HfSiC2(11-20) [P3m1, #156], 10.0 Å film
functional: DFT-LDA
average nearest-neighbour interatomic distance: 1.899 Å
geometric slab thickness excluding atomic radii: 8.699 Å
shortest interatomic distance d_min: 1.777 Å